Simulation summary

With r2SCAN on HSE06 geometries, we obtain for Sc on Ga's site next to a vacancy of Ga in wurtzite GaN (space group P63mc) (charge -2, spin 1/2, about C1 symmetry, nucleus: Ga with 4 N at 1.92 to 1.96 Å, 1.92 Å from the atom with the most spin, the higher in isotropic coupling's size of 2 such) (remark: the isotropic part lacks core polarization; in a test radical the isotropic part was over 25% off the all-electron value) an isotropic hf interaction constant a of ⁶⁹Ga of -104 MHz and a dipolar hyperfine coupling T(⁶⁹Ga) (A∥ = A_iso + 2T) of 1.08 MHz.